{"formula": "low-density amorphous InGaZnO₄ (5.24 g/cm³)", "case": "O atom (neighbours Ga at 1.83 Å (which has 4 O), In at 1.99 Å (4 O), Zn at 2.04 Å (4 O); 2.85 Å from the defect) at an O vacancy (charge 0; the missing O was bonded to 2 In and 1 Zn; nearest metals In at 1.8 Å, Zn at 2.1 Å, In at 2.5 Å, Ga at 3.1 Å and Ga at 3.6 Å)", "xc": "r2SCAN ΔSCF", "remark": "not checked against measurements; a learned potential made the glass", "O 1s core-level shift (CLS) from the mean O binding energy in the pristine film [eV]": -0.12}